Simulation summary

## monoclinic Hf1 S4 Sn1 [P2/m], +3% biaxial strain in the (100) plane
optB88-vdW results
mean atomic volume: 23.8 A^3/atom

## rhombohedral ordered In₀.₇₅Al₀.₂₅P₀.₅As₀.₅ [R3m], -1.5% uniaxial strain along [1-100]
PBE results
remark: doubtful: the gap is so narrow that the bands may be inverted
electron effective mass m*: 0.03 m0

## rhombohedral Pb3 S2 Se3 Sn2 [R3m], +1.5% biaxial strain in the (001) plane
MACE-MPA-0 (machine-learned potential) results
strain energy E_s: 0.976 meV atom⁻¹
⟨σ_∥⟩ (tension positive): 0.435 GPa

## Sr2ScBiO6 [P4/mmm]
vdW-DF2 results
heat of formation: -2.63 eV per atom

## orthorhombic As4 Hf1 Ir3 Rh3 [Amm2], +1% biaxial strain in the (100) plane
PBE results
lattice constant a: 3.689 Å
lattice parameter b: 7.387 Å
length of lattice vector c: 12.94 Å
density: 12.84 g/cm^3
average distance from each atom to its closest neighbor: 2.490 Å
d_min(Ir–first shell): 2.396 Å

## tetragonal Ge1 Pb1 Sn2 [P4̄m2]
PET-MAD-S 1.6 (machine-learned potential) results
mean atomic volume: 33.6 A^3/atom

## Bi2 S1 Te2, 2D sheet, +1.2% uniaxial strain along a shortest lattice vector
HSE06 results
E_vac − E_VBM: 5.96 eV

## fluorite-type Al₂Cu [Fm3̄m]
PBE results
wavenumber of the lowest-lying optical phonon at the Brillouin zone centre (negative if imaginary): 255.9 1/cm

## hexagonal Mo1 Nb1 Se2 Te2 [P6̄m2], at 1.5 GPa
vdW-DF-cx results
mean atomic volume: 22.6 A^3/atom

## tetragonal Cr1 N3 Ti1 Zr1 [I4mm]
PBE results
heat of formation: -1.24 eV per atom

## trigonal Hf1 S1 Se1 [P3̄m1], at 4 GPa
PBE+D3(BJ) results
lattice constant a: 3.585 Å
length of lattice vector c: 11.31 Å
density: 7.635 g/cm^3
average distance from each atom to its closest neighbor: 2.581 Å
d_min(S–first shell): 2.529 Å
maximum first-shell S–neighbour separation r_max: 2.529 Å
observed: Hf1 S1 Se1 (CdI2 type, P-3m1) at ambient pressure: a = 3.694 Å

## cubic Ca1 Cs1 H3 [Pm3̄m]
PBEsol results
electron effective mass m*: 0.44 m0

## trigonal C1 N1 Zr2 [P3̄m1]
r2SCAN results
electronic DOS in a window of about ±0.4 eV centered on the Fermi energy: 0.220 states/eV per atom

## L12 TiZn₃ [Pm3̄m]
LDA results
electronic DOS in a window of about ±0.2 eV centered on the Fermi energy: 0.734 states/eV per atom
average Fermi velocity: 3.648 10⁵ m/s
VRH shear modulus G: 59.84 GPa
polycrystalline Young's modulus (Hill): 155.6 GPa
C11: 165.6 GPa
C12: 112.0 GPa

## CaPdF6 [R-3]
GLLB-SC results
calculated electronic band gap: 3.95 eV

## tetragonal ordered Hf₀.₅Zr₀.₅O₂ [I4̄m2]
LDA results
calculated minimum vertical band gap: 4.218 eV